Compound, Symmetry, Theory, Result
orthorhombic YbMgGe, No. 62, DFT (r2SCAN), average Yb Bader charge 1.28 e; average Mg Bader charge 1.46 e; average Ge Bader charge -2.74 e
tetragonal KCo2S2, No. 139, DFT (r2SCAN), average K Bader charge 0.82 e; average Co Bader charge 0.66 e; average S Bader charge -1.07 e
orthorhombic PdPtAg14, No. 38, DFT (r2SCAN), average Pd Bader charge -0.17 e; average Pt Bader charge -0.48 e; average Ag Bader charge 0.05 e
tetragonal Ti4VRu5, No. 123, DFT (r2SCAN), average Ti Bader charge 1.45 e; average V Bader charge 1.10 e; average Ru Bader charge -1.38 e
KLa2PtO5, P4/mbm, DFT (r2SCAN), average K Bader charge 0.84 e; average La Bader charge 2.12 e; average Pt Bader charge 1.06 e; average O Bader charge -1.23 e
monoclinic Bi2MnTiO6, No. 6, r2SCAN+U, average Bi Bader charge 1.92 e; average Mn Bader charge 1.53 e; average Ti Bader charge 2.30 e; average O Bader charge -1.28 e
monoclinic BiAlGeO5, No. 15, DFT (r2SCAN), average Bi Bader charge 2.02 e; average Al Bader charge 2.60 e; average Ge Bader charge 2.45 e; average O Bader charge -1.41 e
KIrH2Cl8, P-1, r2SCAN+rVV10, average K Bader charge 0.89 e; average Ir Bader charge 1.38 e; average H Bader charge 0.37 e; average Cl Bader charge -0.38 e
monoclinic Ca3Cu3Al8, No. 12, DFT (r2SCAN), average Ca Bader charge 1.30 e; average Cu Bader charge -1.71 e; average Al Bader charge 0.15 e
cubic Hf2Pd, No. 227, DFT (r2SCAN), average Hf Bader charge 1.10 e; average Pd Bader charge -2.20 e
triclinic CaVF6, No. 2, r2SCAN+U, average Ca Bader charge 1.73 e; average V Bader charge 2.47 e; average F Bader charge -0.70 e
orthorhombic SrPd5Au7, No. 44, DFT (r2SCAN), average Sr Bader charge 1.50 e; average Pd Bader charge -0.05 e; average Au Bader charge -0.18 e
CaAu2In3, Pmc21, DFT (r2SCAN), average Ca Bader charge 1.42 e; average Au Bader charge -1.21 e; average In Bader charge 0.34 e
WMo2Fe, Cmm2, DFT (r2SCAN), average W Bader charge -0.06 e; average Mo Bader charge 0.05 e; average Fe Bader charge -0.04 e
La3Fe4Si4, I-43m, DFT (r2SCAN), average La Bader charge 1.38 e; average Fe Bader charge -0.06 e; average Si Bader charge -0.97 e
Sc2NiPt, Fm-3m, DFT (r2SCAN), average Sc Bader charge 1.60 e; average Ni Bader charge -1.04 e; average Pt Bader charge -2.15 e
cubic Lu4Os7Ge6, No. 229, DFT (r2SCAN), average Lu Bader charge 1.69 e; average Os Bader charge -0.77 e; average Ge Bader charge -0.23 e
monoclinic Ca3AlN3, No. 14, DFT (r2SCAN), average Ca Bader charge 1.42 e; average Al Bader charge 2.42 e; average N Bader charge -2.23 e
monoclinic Sn2SeS3, No. 6, r2SCAN+rVV10, average Sn Bader charge 1.61 e; average Se Bader charge -0.67 e; average S Bader charge -0.85 e
cubic Cs2TlMnBr6, No. 225, r2SCAN+U+rVV10, average Cs Bader charge 0.87 e; average Tl Bader charge 0.84 e; average Mn Bader charge 1.36 e; average Br Bader charge -0.66 e
monoclinic CsTlPuCl6, No. 9, r2SCAN+U, average Cs Bader charge 0.89 e; average Tl Bader charge 0.81 e; average Pu Bader charge 2.27 e; average Cl Bader charge -0.66 e
triclinic C3H4ON2S, No. 2, r2SCAN+rVV10, average C Bader charge 0.85 e; average H Bader charge 0.32 e; average O Bader charge -1.24 e; average N Bader charge -1.31 e; average S Bader charge 0.05 e
monoclinic Y6BiSb3Se2, No. 12, r2SCAN+rVV10, average Y Bader charge 1.72 e; average Bi Bader charge -1.72 e; average Sb Bader charge -1.83 e; average Se Bader charge -1.57 e
monoclinic C16H15FN2Pd, No. 15, r2SCAN+rVV10, average N Bader charge -1.27 e; average H Bader charge 0.09 e; average Pd Bader charge 0.70 e; average C Bader charge 0.08 e; average F Bader charge -0.77 e